Simulation summary

B2GP-PLYP-D3(BJ)//ωB97X-D3(BJ) predicts that the gas-phase dissociative electron attachment e⁻ + SnMe3(NC4H8) → SnMe2(NC4H8)⁻ + CH3 (ligand: pyrrolidino) (remark: not checked against measurements) has a 0 K thermochemical limit for the reaction of 1.05 eV.
B2GP-PLYP-D3(BJ)//ωB97X-D3(BJ) predicts that the gas-phase dissociative electron attachment e⁻ + ZrCl2(NH2)2 → ZrCl2(NH2)⁻ + NH2 (remark: not checked against measurements) has a 0 K thermochemical limit for the reaction of 3.35 eV.
ωB97M-V//ωB97X-D3(BJ) gives the AlCl2⁻ + H dissociation channel of electron attachment to an isolated AlHCl2 molecule (remark: not checked against measurements) a 0 K thermochemical limit for the reaction of 1.19 eV.
ωB97M-V//ωB97X-D3(BJ) gives the gas-phase dissociative ionization e⁻ + MeCp → C5H4 (SMILES [C]1C=CC=C1) + CH3⁺ + 2 e⁻ (parent molecule: methylcyclopentadienyl radical) (remark: not checked against measurements) a 0 K thermochemical limit for the reaction of 14.28 eV.
B2GP-PLYP-D3(BJ)//ωB97X-D3(BJ) predicts that the gas-phase dissociative electron attachment e⁻ + MoCp(NO) → Mo(NO) + Cp⁻ (remark: not checked against measurements; a ground state's spin is unsure) has a 0 K thermochemical limit for the reaction of 1.98 eV.
PBE0-D3(BJ)//ωB97X-D3(BJ) gives the gas-phase dissociative electron attachment e⁻ + HfCl2(NMe2)2 → HfCl2(NMe2) + NMe2⁻ (remark: not checked against measurements) a 0 K thermochemical limit for the reaction of 3.61 eV.
PBE0-D3(BJ)//ωB97X-D3(BJ) gives the electron-impact fragmentation of SnH$_2$Br gas into the cation SnHBr⁺ and the atomic anion H⁻ (remark: not checked against measurements) a 0 K thermochemical limit for the reaction of 9.84 eV.
B2GP-PLYP-D3(BJ)//ωB97X-D3(BJ) gives the gas-phase dissociative ionization e⁻ + AlMe(OH) → Al(OH) + CH3⁺ + 2 e⁻ (remark: not checked against measurements) a 0 K thermochemical limit for the reaction of 11.16 eV.
B2GP-PLYP-D3(BJ)//ωB97X-D3(BJ) predicts that the electron-impact fragmentation of AlOCl$_2$ gas into the cation AlOCl⁺ and the atomic anion Cl⁻ (remark: not checked against measurements) has a 0 K thermochemical limit for the reaction of 9.61 eV.
CCSD(T)//ωB97X-D3(BJ) gives the gas-phase EI fragmentation pathway CHFCl + e⁻ → CHCl + F⁺ + 2e⁻ (remark: not checked against measurements; a ground state's spin is unsure; spin-contaminated) a 0 K thermochemical limit for the reaction of 22.11 eV.
r²SCAN-D4//ωB97X-D3(BJ) predicts that the ion-pair process e⁻ + SiF$_3$(NiPr$_2$)(g) → SiF$_3$⁻(g) + NiPr$_2$⁺(g, rearranged) + e⁻ (remark: not checked against measurements) has a 0 K thermochemical limit for the reaction of 7.26 eV.
CCSD(T)//ωB97X-D3(BJ) gives the gas-phase dissociative ionization e⁻ + In(NMe3) → In + NMe3⁺ + 2 e⁻ (remark: not checked against measurements) a 0 K thermochemical limit for the reaction of 8.21 eV.
PBE0-D3(BJ)//ωB97X-D3(BJ) predicts that the gas-phase dissociative electron attachment e⁻ + IrCp(CO)(OH2) → Ir(CO)(OH2) + Cp⁻ (remark: not checked against measurements) has a 0 K thermochemical limit for the reaction of 1.12 eV.
PBE0-D3(BJ)//ωB97X-D3(BJ) gives the gas-phase ion-pair formation e⁻ + Co(NMe2) → Co⁺ + NMe2⁻ + e⁻ (remark: not checked against measurements; a ground state's spin is unsure; an electronic state is unsure) a 0 K thermochemical limit for the reaction of 9.41 eV.
PBE0-D3(BJ)//ωB97X-D3(BJ) gives the gas-phase dissociative ionization e⁻ + InCl3(py) → InCl3 + pyridine⁺ + 2 e⁻ (py: pyridine) (remark: not checked against measurements) a 0 K thermochemical limit for the reaction of 10.34 eV.
ωB97M-V//ωB97X-D3(BJ) predicts that the gas-phase dissociative ionization e⁻ + VO(OMe)2 → V(OMe)2⁺ + O + 2 e⁻ (remark: not checked against measurements; unsure, as CCSD(T) disagrees) has a 0 K thermochemical limit for the reaction of 12.82 eV.
r²SCAN-D4//ωB97X-D3(BJ) gives the gas-phase dissociative electron attachment e⁻ + MoO2Cl(NMe2) → MoOCl(NMe2)⁻ + O (remark: not checked against measurements) a 0 K thermochemical limit for the reaction of 5.65 eV.
B2GP-PLYP-D3(BJ)//ωB97X-D3(BJ) predicts that the gas-phase DEA reaction InFI + e⁻ → InI⁻ + F (remark: not checked against measurements) has a 0 K thermochemical limit for the reaction of 2.16 eV.
PBE0-D3(BJ)//ωB97X-D3(BJ) predicts that the gas-phase EI fragmentation IrOCl + e⁻ → [IrCl]⁺ + O + 2e⁻ (remark: not checked against measurements) has a 0 K thermochemical limit for the reaction of 14.03 eV.
B2GP-PLYP-D3(BJ)//ωB97X-D3(BJ) gives the ionizing electron–ReO(OH) collision producing ReO + OH⁺ + 2e in the gas phase (remark: not checked against measurements; a ground state's spin is unsure; lacks the spin-orbit correction) a 0 K thermochemical limit for the reaction of 18.03 eV.
PBE0-D3(BJ)//ωB97X-D3(BJ) predicts that dissociative ionization of gaseous In(AsH$_3$) to In + AsH$_3$⁺ + 2 e⁻ by electron impact (remark: not checked against measurements) has a 0 K thermochemical limit for the reaction of 9.80 eV.
PBE0-D3(BJ)//ωB97X-D3(BJ) predicts that the gas-phase ion-pair formation e⁻ + YF3 → YF2⁺ + F⁻ + e⁻ (remark: not checked against measurements) has a 0 K thermochemical limit for the reaction of 9.78 eV.
PBE0-D3(BJ)//ωB97X-D3(BJ) predicts that the gas-phase dissociative ionization e⁻ + SiBr(NMe2)3 → SiBr(NMe2)2⁺ + NMe2 + 2 e⁻ (remark: not checked against measurements) has a 0 K thermochemical limit for the reaction of 9.80 eV.
CCSD(T)//ωB97X-D3(BJ) predicts that the gas-phase dissociative ionization e⁻ + Mo(O)HCl → MoOCl⁺ + H + 2 e⁻ (remark: not checked against measurements; some of this molecule's thresholds have a large triples correction) has a 0 K thermochemical limit for the reaction of 11.24 eV.